First-principles data

Calculations on the oxidation of Si(GeH3)(SiH3)(OH)–GeH3 (SiGe model cluster) at the Si–Ge bond by CH3COOOH(aq) (3 additional H2O treated explicitly, etchant at 1 mol dm⁻³, oxidation in one elementary step as an alternative to the lowest route found) with ωB97M-V/SMD//B3LYP-D4 (remark: this method missed its lab check; a structure keeps a stray imaginary mode; ωB97M-V's barriers for Ge and SiGe are far above those from measured etch rates) yield a largest free energy barrier at 25 °C measured from the reactants or any preceding minimum of 96.9 kJ mol⁻¹.
Calculations on the aqueous cleavage of the Si-O bond of Si-OH at a corner of the cube Si8O12, whose other corners bear H (a cluster model of SiO2) by H3PO4 (3 added explicit waters, c(etchant) = 1 mol/L, associative path instead of the lowest path located) with ωB97M-V/SMD//B3LYP-D4 (remark: this method missed its lab check) yield a largest free energy barrier at 25 °C measured from the reactants or any preceding minimum of 81.3 kJ mol⁻¹.
With DLPNO-CCSD(T)/CBS//B3LYP-D4 plus ωB97M-V/SMD solvation, we obtain for the aqueous cleavage of the B-O bond of B(OH)2-OSi(OH)3 (a cluster model of borosilicate glass) by OH⁻ (1 further explicit water, etchant at 1 mol/L, associative path) (remark: this method missed its lab check; with so few waters the barrier may be far off) a largest free energy barrier at 25 °C measured from the reactants or any preceding minimum of 50.7 kJ mol⁻¹ and a decadic logarithm of the Eyring–Polanyi rate per bond in s⁻¹ at 25 °C with etchant at 1 mol dm⁻³ of 3.9.
With LC-ωPBE-D3(BJ)/SMD//B3LYP-D4, we obtain for solution-phase Si–Cl scission by NH3 (halogen-etched silicon model cluster Si(SiH3)3–Cl, water as solvent) (associative pathway, 3 additional explicit waters, etchant concentration 1 mol/L) (remark: this method missed its lab check; rough, as its top isn't a saddle) a largest free energy barrier at 25 °C measured from the reactants or any preceding minimum of 40.3 kJ mol⁻¹ and a decadic logarithm of the Eyring–Polanyi rate per bond in s⁻¹ at 25 °C with etchant at 1 mol dm⁻³ of 5.7.
With LC-ωPBE-D3(BJ)/SMD//B3LYP-D4, we obtain for aqueous-phase H3PO4 attack cleaving the Ti–N linkage of the Ti(OH)3-NH2 cluster representing an oxidized titanium nitride surface (3 additional explicit H₂O, etchant at 1 mol L⁻¹, path starting with binding of the new group at the metal center) (remark: this method missed its lab check; the metal has fewer neighbors than in many solids, so may react far more easily than its film; the metal may hold too few waters; ωB97M-V's barriers on metals are below measured ones) a largest free energy barrier at 25 °C measured from the reactants or any preceding minimum of 47.2 kJ mol⁻¹ and a decadic logarithm of the Eyring–Polanyi rate per bond in s⁻¹ at 25 °C with etchant at 1 mol dm⁻³ of 4.5.
With ωB97M-V/SMD//B3LYP-D4, we obtain for the aqueous cleavage of the Si-N bond of Si(OSi(OH)3)(OH)2-NHSiH3 (a cluster model of nitride with silica on it) by HO2⁻ (keeping its O-O bond) (3 added explicit waters, c(etchant) = 1 mol/L, associative path instead of the lowest path located) (remark: this method missed its lab check; ωB97M-V's Si-N barriers are far below those from measured etch rates) a largest free energy barrier at 25 °C measured from the reactants or any preceding minimum of 50.6 kJ mol⁻¹.
Calculations on the oxidation of the Si–H bond in the silicon cluster model Si(SiH3)F2–H by HO2⁻ in aqueous solution (microsolvated by 3 additional H2O, c(etchant) = 1 mol/L, oxidation in multiple steps) with DLPNO-CCSD(T)/CBS//B3LYP-D4 plus ωB97M-V/SMD solvation (remark: this method missed its lab check) yield a largest free energy barrier at 25 °C measured from the reactants or any preceding minimum of 62.2 kJ mol⁻¹ and a decadic logarithm of the Eyring–Polanyi rate per bond in s⁻¹ at 25 °C with etchant at 1 mol dm⁻³ of 1.9.
With ωB97M-V/SMD//B3LYP-D4, we obtain for the aqueous cleavage of the Ti-N bond of Ti(OH)3-NHTi(OH)3 (a cluster model of the oxidised surface of a nitride of Ti) by oxalic acid (3 additional explicit H₂O, etchant at 1 mol L⁻¹, path starting with binding of the new group at the metal center) (remark: this method missed its lab check; the metal has fewer neighbors than in many solids, so may react far more easily than its film; the metal may hold too few waters; ωB97M-V's barriers on metals are below measured ones; forms with a further bridge, which can be much lower, were left out) a largest free energy barrier at 25 °C measured from the reactants or any preceding minimum of 33.6 kJ mol⁻¹ and a decadic logarithm of the Eyring–Polanyi rate per bond in s⁻¹ at 25 °C with etchant at 1 mol dm⁻³ of 6.9.